Computed values

| Formula | Symmetry | Method | Average volume per atom [A^3/atom] |
|---|---|---|---|
| Zr4AsP2 | Cmcm, #63 | r2SCAN | 19.8 |
| CsTbTe4 | P4/nbm, #125 | r2SCAN+rVV10 | 36.8 |
| C12H20Cl2PtS2 | P21/c, #14 | r2SCAN+rVV10 | 9.8 |
| CsTcO4 | Pnma, #62 | r2SCAN | 20.3 |
| Y2Ir3Zn | R-3m | r2SCAN | 17.7 |
| AuZr4N3 | P63/mmc, #194 | r2SCAN | 14.2 |
| K2EuNb5O15 | Pbam, #55 | r2SCAN | 13.4 |
| Sc6CoAg2 | Amm2, #38 | r2SCAN | 20.9 |
| Ti13Nb3 | Amm2 | r2SCAN | 17.7 |
| Ti6RuSb2 | P-62m, #189 | r2SCAN | 17.9 |
| Rb3PaU2As6 | C2/m, #12 | r2SCAN+rVV10 | 30.9 |
| Na2OsCl6 | R-3 | r2SCAN+rVV10 | 23.5 |
| Rb2Ni2PtS4 | Fmmm, #69 | r2SCAN | 23.2 |
| Au2ZnSn | P21/m, #11 | r2SCAN | 19.2 |
| Cs2PbCuCl5 | Cmc21 | r2SCAN+rVV10 | 30.6 |
| Pd2Pt3Ag | P4/mmm, #123 | r2SCAN | 15.4 |